Simulation summary

Formula, System, Theory, Remark, Enthalpy of reaction at 298 K [kJ/mol]
the gas-phase ligand exchange Pt(acac)2 + SiCl4 → Pt(acac)Cl + SiCl3OC(CH3)(CHC(CH3)(O)), acac: acetylacetonate, PW6B95-D3(BJ)//ωB97X-D3(BJ), not checked against measurements, 127.2
gas-phase formation of TiH₂(CH₃)Cl and HCl from TiH(CH₃)Cl₂ and H₂ by protonolysis, -, PBE0-D3(BJ)//ωB97X-D3(BJ), the same calculation in ωB97M-V missed its lab check on transition metals' reaction enthalpies, 194.9
homogeneous gas reaction in which MoI₄ oxidatively adds CH₄ to afford MoH(CH₃)I₄, -, PBE0-D3(BJ)//ωB97X-D3(BJ), the same calculation in ωB97M-V missed its lab check on transition metals' reaction enthalpies, 191.1
gas-phase formation of SnCl₄ and CH₄ from Sn(CH₃)Cl₃ and HCl by protonolysis, -, CCSD(T)//ωB97X-D3(BJ), -, -65.7